Calculated properties

| Formula | Case | Theory | Remark | Result |
|---|---|---|---|---|
| clean (110)-oriented GaAs surface | reaction SiH4(g) → SiH3* + H* (dissociative adsorption; SiH3 goes to the As atom and H to the Ga atom) at two top atoms that face each other across a trough (bare Ga and bare As), slab model with a 1.35 nm² lateral cell | rev-vdW-DF2//r2SCAN+rVV10 | r2SCAN+rVV10 missed its lab check on barriers | activation energy from the adsorbed state 0.63 eV; transition-state energy relative to the separated reactants 0.35 eV; reverse activation energy 0.49 eV; ΔE‡_overall, largest rise from any state to a subsequent one 0.63 eV |
| HfOF2 (amorphous) | ligand transfer F* + SiCl2(CH3)2 → Cl* + SiFCl(CH3)2, which hands Cl to a top Hf atom (originally bonded to 6 F), periodic surface cell, 1.39 nm² in area | rev-vdW-DF2//r2SCAN+rVV10 | r2SCAN+rVV10 missed its lab check on barriers; one site of one small amorphous model; the barrier may be largely the molecule's release from another site | activation energy from the adsorbed state 0.94 eV; transition-state energy relative to the separated reactants 0.24 eV; reverse activation energy from the adsorbed products 0.78 eV |
| F-covered α-cristobalite SiO2(101), 4.9 F per nm² | etch step (*O)2SiF2 + Cl(g) → (*O)SiClF2 + *O• (Cl• breaking the Si-O back bond, from the Si side; once the site has reacted with 1 HF), periodic surface cell, 1.63 nm² in area | HSE06-D3(BJ)//r2SCAN+rVV10 with a ωB97M-V cluster correction | r2SCAN+rVV10 missed its lab check on barriers; semilocal DFT tends to lower or remove radicals' barriers | activation energy from the adsorbed state 1.80 eV; reverse activation energy 0.60 eV; max_(i<j) (Ej − Ei) along the reaction path 1.80 eV |
| diamond(100)(2×1) with each dimer atom capped by one H | etch step (*C)2(*CH)CH + H(g) → (*C)2CH2 + *CH• (H• breaking the C-C dimer bond), periodic surface cell, 1.01 nm² in area | rev-vdW-DF2//r2SCAN+rVV10 | r2SCAN+rVV10 missed its lab check on barriers; semilocal DFT tends to lower or remove radicals' barriers | activation energy from the adsorbed state 1.38 eV; transition-state energy relative to the separated reactants 1.28 eV; reverse activation energy 1.99 eV; max_(i<j) (Ej − Ei) along the reaction path 1.38 eV |
| Y2Si2O7 in the amorphous state | reaction Si-O + HF → Si-F + H-O of one molecule with one Si-O bond, attack at the Si of one SiO4 unit, 1.64 Å bond taken as typical, leaving O shared by 2 Si with a bridging angle of 134° | rev-vdW-DF2 on r2SCAN+rVV10 geometries | barely checked against measurements; a learned potential made the glass; other bonds change too; probably about 0.2 eV too low, to judge by coupled cluster on molecules; the search is unsure in glasses with a metal; includes the molecule's move from another atom, where it may react more easily; leaves out any barrier to the bond's final parting | activation barrier ΔE‡ referenced to the molecule's most stable precursor state at the bond 0.10 eV |
| Si(100)-(2×1) with a monolayer of hydrogen (one H on every dimerized Si) | reaction Si-H* + ZrI4 → Si-ZrI3* + HI (ligand exchange on a hydrogen-ended surface), simulation box cross-sectional area: 1.18 nm2 | HSE06-D3(BJ)//r2SCAN+rVV10 with a ωB97M-V cluster correction | not checked against measurements | activation energy from the adsorbed state 1.91 eV; transition-state energy relative to the separated reactants 1.19 eV; reverse activation energy relative to the adsorbed products 0.30 eV; overall activation energy (maximum energy increase from any state to any later state, including desorption) 1.91 eV |
| (0001) surface of β-Si3N4 covered by 6.0 NH2 and 6.0 NH per nm² | reaction N-H* + Sb(NMe2)3 → N-Sb(NMe2)2* + HNMe2 (first ligand exchange), slab model with a 1.50 nm² lateral cell | RPBE//r2SCAN+rVV10 | r2SCAN+rVV10 missed its lab check on barriers | activation energy from the adsorbed state 1.00 eV; transition-state energy relative to the separated reactants 1.58 eV; reverse activation energy from the adsorbed products 0.23 eV |
| TiO2 in the amorphous state | reaction Ti-O + H2S → Ti-SH + H-O of one molecule with one Ti-O bond, representative scissile bond of 2.17 Å, attacked Ti center 6-fold coordinated by O, departing O 3-fold by Ti, angled 102° and 112° from that bond | r2SCAN on r2SCAN+rVV10 geometries | barely checked against measurements; a learned potential made the glass; other bonds change too; probably about 0.2 eV too low, to judge by coupled cluster on molecules; the search is unsure in glasses with a metal; next to no barrier is left with zero-point energy; the attacked bond doesn't fully break | activation barrier ΔE‡ referenced to the molecule's most stable precursor state at the bond 0.12 eV |
| GeO2(110) (rutile, P4_2/mnm, clean surface) | etch step Cl2(g) → Cl (on 1 Ge) + Cl (on 1 O) (Cl2 breaking its Cl-Cl bond), simulation box with 1.07 nm² in-plane area | r2SCAN+rVV10 | not checked against measurements; sensitive to the slab's thickness | activation energy from the adsorbed state 0.75 eV; transition-state energy relative to the separated reactants 0.15 eV; reverse activation energy 0.89 eV; effective activation energy Ea,eff (greatest rise from any state to any later state) 0.75 eV |
| La2Si2O7 in the amorphous state | reaction Si-O + HBr → Si-Br + H-O of one molecule with one Si-O bond, for the bond with the lowest-energy transition state found | r2SCAN+rVV10 | barely checked against measurements; a learned potential made the glass; probably about 0.2 eV too low, to judge by coupled cluster on molecules; the search is unsure in glasses with a metal; the molecule may have easier ways to react; counts from a state in which the molecule or bond has already parted; the molecule is no longer intact at the start | activation barrier ΔE‡ referenced to the molecule's most stable precursor state at the bond 0.45 eV |
| otherwise H-terminated Si(001)-(2×1) | reaction Ge2H5* + H* → GeH2* + GeH4(g) (elimination from an adsorbed fragment; the group's GeH3 leaves with the other site's H, and its Ge atom bonds to that site) at the two atoms of one dimer (Ge-Ge2H5 and Ge-H), simulation box cross-sectional area: 2.36 nm2 | HSE06-D3(BJ)//r2SCAN+rVV10 with a ωB97M-V cluster correction | not checked against measurements | ΔE‡, largest minimum-to-saddle rise 2.60 eV |
| H-covered GaN(000-1) | reaction Mg(C5H5)2(g) + H* → MgC5H5* + C5H6(g) (exchange with a surface group; the molecule's C atom bonds to the surface group's H atom, and the rest of the molecule stays on the surface) at a surface N atom, H on three top atoms in four, 1.05 nm² cell | RPBE//r2SCAN+rVV10 | not checked against measurements; a lower path may exist | energy barrier from a local minimum to a saddle point, largest along the path 1.42 eV |
| clean (111) surface of Rh | reaction Et* → CH2=CH2* + H* (ligand's decomposition on a metal; following C2H6 → Et* + H), slab model with a 0.99 nm² lateral cell | RPBE//r2SCAN+rVV10 | its electronic state is in doubt; r2SCAN+rVV10's magnetism here may be an artefact | activation energy 0.52 eV; reverse activation energy 0.60 eV |
| β-Ga2O3(010) slab with a fluorinated surface holding 11.6 F per nm² | ligand transfer F* + SiH4 → H* + SiH3F, which hands H to a top Ga atom (originally bonded to 3 F and 2 O), periodic surface cell, 1.37 nm² in area | RPBE//r2SCAN+rVV10 | r2SCAN+rVV10 missed its lab check on barriers; the surface is metastable, as it has a lower form | activation energy from the adsorbed state 0.53 eV; transition-state energy relative to the separated reactants 0.51 eV; reverse activation energy from the adsorbed products 1.00 eV; overall energy barrier, desorption included (largest energy rise from any state to any later state) 0.53 eV |
| Cl-covered Ge(001)-2×1 | reaction GeH4(g) + Cl* → GeH3* + HCl(g) (exchange with a surface group; the two bonds swap partners) at a surface Sn atom next to Ge, 2.56 nm² cell | ωB97M-V//r2SCAN+rVV10 | not checked against measurements | activation energy from the adsorbed state 1.69 eV; transition-state energy relative to the separated reactants 1.45 eV; reverse activation energy from the adsorbed products 1.63 eV; overall activation energy, largest rise from any state to a later one, with desorption included 1.69 eV |
| adsorbate-free AlAs(110) | reaction As(CH3)3(g) → As(CH3)2* + CH3* (dissociative adsorption; As(CH3)2 goes to the As atom and CH3 to the Al atom) at two bonded surface atoms (bare Al and bare As), simulation box cross-sectional area: 1.36 nm2 | r2SCAN+rVV10 | this method missed its lab check on barriers | activation energy from the adsorbed state 2.02 eV; transition-state energy relative to the separated reactants 0.64 eV; reverse activation energy 1.81 eV |
| clean In-adatom InN(000-1)-(2×2) surface | reaction GaCl3(g) → GaCl2* + Cl* (dissociative adsorption; GaCl2 goes to the In adatom and Cl to the N rest atom) at an adatom and the nearest rest atom (bare In and bare N), slab model with a 1.30 nm² lateral cell | HSE06-D3(BJ)//r2SCAN+rVV10 | r2SCAN+rVV10 missed its lab check on barriers; a higher saddle may lie on the way; a spin crossing wasn't calculated | activation energy from the adsorbed state 4.25 eV; transition-state energy relative to the separated reactants -0.44 eV; reverse activation energy 0.98 eV |
| hydroxylated monoclinic HfO2(-111) surface bearing 2.3 terminal OH and 2.3 bridging OH per nm² | reaction OH* + MeOH → OMe* + H2O (surface group's replacement), simulation box cross-sectional area: 1.31 nm2 | rev-vdW-DF2//r2SCAN+rVV10 | not checked against measurements; the barrier may be largely the molecule's release from another site | activation energy from the adsorbed state 0.38 eV; transition-state energy relative to the separated reactants -0.94 eV; reverse activation energy relative to the adsorbed products 0.08 eV; overall activation energy (maximum energy increase from any state to any later state, including desorption) 1.30 eV |
| (-111) surface of β-ZrF4 | ligand transfer F* + AlCl(CH3)2 → Cl* + AlF(CH3)2, which hands Cl to a top Zr atom (originally bonded to 6 F), periodic surface cell, 1.80 nm² in area | RPBE//r2SCAN+rVV10 | r2SCAN+rVV10 missed its lab check on barriers; a barrierless path may exist; a higher saddle may lie on the way; a lower path may exist | activation energy from the adsorbed state 0.41 eV; transition-state energy relative to the separated reactants 0.36 eV; reverse activation energy from the adsorbed products 0.30 eV; overall energy barrier, desorption included (largest energy rise from any state to any later state) 0.41 eV |
| otherwise clean Ge(001)-2×1, strained by −3.0% in its plane | reaction SiH2Cl* → SiH2* + Cl* (decomposition of an adsorbed fragment; the group's Cl moves to a surface Ge atom that is three or more bonds from its site, and its Si atom bonds to a surface Ge atom that is two bonds from its site) at the two atoms of one dimer (Ge-SiH2Cl and Ge-Cl), 2.41 nm² cell | rev-vdW-DF2//r2SCAN+rVV10 | r2SCAN+rVV10 missed its lab check on barriers; a higher saddle may lie on the way; a state with two lone dangling bonds may have a lower, spin-polarized form; other bonds change too; the reference surface relaxed to a lower form | activation energy 1.00 eV; reverse activation energy 0.24 eV |
| AlN(0001), with three F for every four top Al atoms | etch step *AlF2 + *N + HF(g) + H2O(g) → *AlF2-F + *N-H + H2O(g) (HF splitting its H-F bond over AlF2 and N, with H2O as the proton's relay), 1.00 nm² cell | r2SCAN+rVV10 | not checked against measurements; a barrierless path may exist; a higher saddle may lie on the way; a lower path may exist; the polar slab has an unscreened field; the saddle covers only a later part of the step | activation energy from the adsorbed state 2.46 eV; transition-state energy relative to the separated reactants -1.87 eV |
| bare monoclinic WO3(001) | reaction TiCl4 → TiCl3* + Cl* (dissociative adsorption), 1.08 nm² cell | r2SCAN+rVV10 | this method missed its lab check on barriers | activation energy from the adsorbed state 0.45 eV; transition-state energy relative to the separated reactants -0.68 eV; reverse activation energy 0.13 eV; ΔE‡_overall, largest rise from any state to a subsequent one 0.45 eV |
| hydroxylated bixbyite In2O3(111) with 3.4 bridging OH/nm² | reaction O-H* + InI3 → O-InI2* + HI (first ligand exchange), slab model with a 1.78 nm² lateral cell | RPBE//r2SCAN+rVV10 | r2SCAN+rVV10 missed its lab check on barriers; a barrierless path may exist; a lower path may exist; no saddle was found | activation energy from the adsorbed state 1.52 eV |